| formula | symmetry | system | method | result |
|---|---|---|---|---|
| BaCu2SnSe4 | Ama2 | -3% biaxial strain in the (001) plane, other dimensions held | MACE-MPA-0 (machine-learned potential) | E(ε) − E(0) 13.21 meV per atom; average in-plane stress (tensile positive) -2.809 GPa |
| In4Te2SeS | P3m1 | +0.5% uniaxial strain parallel to [11-20] | PBE+D3(BJ) | E(ε) − E(0) 0.066 meV per atom; stress along the uniaxial loading direction (positive for tension) 0.234 GPa |
| Ti6CN5 | C2/m | +2.25% biaxial strain in the (100) plane, other dimensions held | PET-OMat-S (machine-learned potential) | E(ε) − E(0) 18.64 meV per atom; average in-plane stress (tensile positive) 13.05 GPa |
| In3AlO6 | R3 | +1.5% uniaxial strain along [1-100], other dimensions held | SevenNet-0 (machine-learned potential) | E(ε) − E(0) 2.282 meV per atom; stress along the uniaxial loading direction (positive for tension) 4.003 GPa |
| 10H-ZnS | P63mc | +2.4% [0001] uniaxial strain, lateral dimensions fixed | Stillinger-Weber (force field) | E(ε) − E(0) 3.566 meV per atom; stress along the uniaxial loading direction (positive for tension) 2.372 GPa |
| HfGeO4 | Cmmm | -0.8% biaxial strain in the (010) plane | MACE-MPA-0 (machine-learned potential) | E(ε) − E(0) 2.627 meV per atom; average in-plane stress (tensile positive) -4.784 GPa |
| HfZrTi2O8 | P-4m2 | under biaxial strain of -2.4% in the (110) plane, other dimensions fixed | PET-OMAD-S (machine-learned potential) | E(ε) − E(0) 18.63 meV per atom; average in-plane stress (tensile positive) -10.21 GPa |
| KY2AgO4 | C2/m | -0.8% biaxial strain in the (010) plane | PBEsol | E(ε) − E(0) 1.270 meV per atom; average in-plane stress (tensile positive) -1.522 GPa |